Calculated properties

Mg2K2SbP in Imma was studied in r2SCAN (remark: doubtful: it includes the strain energy of another functional's geometry), where its energy of mixing from KMgSb and KMgP in the P4/nmm structure equals 19.4 meV/atom.